DFT results

## amorphous SiO₂ film surface with an areal OH density of 4.1/nm², bis(N,N'-diisopropylacetamidinato)cobalt adsorbed on a full inhibitor layer of (dimethylamino)trimethylsilane (bound by SiMe3(NMe2) + H* → SiC3H9* + C2H7N; 2.8 per nm²), less one molecule per cell,, 1.45 nm² cell
transition-state theory on optB88-vdW//r2SCAN+rVV10 results
remark: not checked against measurements; one patch of a glass that a learned potential made; the slab has a lower form; with estimated vibrations
log10 of the rate constant of molecular desorption in s⁻¹ (150 °C): 6.8
log10 of the rate constant of molecular desorption in s⁻¹ (250 °C): 9.4
log10 of the rate constant of molecular desorption in s⁻¹ (350 °C): 11.0